Simulation summary

tetragonal LiSr2NS (#123) by r²SCAN => mass density 3.651 g/cc, mean distance to the closest neighbouring atom 2.462 Å, a 5.128 Å, c-axis lattice parameter 3.948 Å, mean Sr-site bond distance (CN = 2) 2.564 Å
Zr3Co4Zn (R-3m) by r²SCAN => mass density 7.895 g/cc, mean distance to the closest neighbouring atom 2.644 Å, a 4.394 Å, c-axis lattice parameter 21.70 Å, d_avg (Zr site to first-shell neighbours) 2.836 Å
tetragonal Cu2InBSe4 (#82) by r²SCAN => mass density 5.729 g/cc, mean distance to the closest neighbouring atom 2.241 Å, a 5.515 Å, c-axis lattice parameter 10.84 Å, avg. distance from In to its 4 NNs 2.595 Å, avg. distance from B to its 4 NNs 2.094 Å
rhombohedral Ta2Ni3Rh (#166) by r²SCAN => mass density 13.32 g/cc, mean distance to the closest neighbouring atom 2.526 Å, a 4.746 Å, c-axis lattice parameter 12.28 Å, mean Rh-site bond distance (CN = 6) 2.463 Å
cubic In4As3Bi (#215) by r²SCAN => mass density 6.013 g/cc, mean distance to the closest neighbouring atom 2.698 Å, a 6.271 Å, mean In-site bond distance (CN = 4) 2.717 Å
monoclinic ordered Cs0.75Rb0.25O (#5) by r²SCAN => mass density 4.509 g/cc, mean distance to the closest neighbouring atom 2.205 Å, a 7.451 Å, unit-cell parameter b 7.619 Å, c-axis lattice parameter 7.120 Å, lattice parameter β (conventional cell) 92.70 degrees
K2SnF6 (P-31m) by r²SCAN => mass density 3.240 g/cc, mean distance to the closest neighbouring atom 2.125 Å, a 6.108 Å, c-axis lattice parameter 4.930 Å, mean K-site bond distance (CN = 6) 2.636 Å
trigonal ordered MoS0.5Se1.25Te0.25 (#156) by r2SCAN+rVV10 => mass density 6.556 g/cc, mean distance to the closest neighbouring atom 2.517 Å, a 3.309 Å, c-axis lattice parameter 25.93 Å, mean Mo-site bond distance (CN = 6) 2.539 Å
hexagonal ScSeF (#194) by r²SCAN => mass density 4.967 g/cc, mean distance to the closest neighbouring atom 2.420 Å, a 3.760 Å, c-axis lattice parameter 7.806 Å, mean Sc-site bond distance (CN = 3) 2.171 Å
orthorhombic In3BP2As2 (#38) by r²SCAN => mass density 5.074 g/cc, mean distance to the closest neighbouring atom 2.322 Å, a 3.996 Å, unit-cell parameter b 8.071 Å, c-axis lattice parameter 11.51 Å, mean B-site bond distance (CN = 4) 2.224 Å
hexagonal Ni2AgSn (#194) by r²SCAN => mass density 9.425 g/cc, mean distance to the closest neighbouring atom 2.552 Å, a 4.235 Å, c-axis lattice parameter 7.804 Å, mean Ag-site bond distance (CN = 8) 2.723 Å
tetragonal AgLaZnIn2 (#107) by r²SCAN => mass density 7.652 g/cc, mean distance to the closest neighbouring atom 2.792 Å, a 4.485 Å, c-axis lattice parameter 11.69 Å, d_avg (Ag site to first-shell neighbours) 2.506 Å
cubic AlPb3 (#221) by PBEsol => mass density 9.763 g/cc, mean distance to the closest neighbouring atom 3.391 Å, a 4.796 Å, avg. distance from Pb to its 12 NNs 3.391 Å, avg. distance from Al to its 12 NNs 3.391 Å
Nb2AlC (R3m) by r²SCAN => mass density 6.415 g/cc, mean distance to the closest neighbouring atom 2.352 Å, a 3.095 Å, c-axis lattice parameter 21.04 Å, mean Al-site bond distance (CN = 13) 3.027 Å; vs experimental value: Nb2AlC (P63/mmc): density = 6.44 g/cm³ (ceramic)
CaLaRhPd (C2) by r²SCAN => mass density 6.880 g/cc, mean distance to the closest neighbouring atom 2.874 Å, avg. distance from Pd to its 9 NNs 2.994 Å
rhombohedral Pb3MgSe2Te2 (#160) by HSE06 => mass density 7.395 g/cc, mean distance to the closest neighbouring atom 3.031 Å, a 4.363 Å, c-axis lattice parameter 43.28 Å, mean Mg-site bond distance (CN = 6) 2.942 Å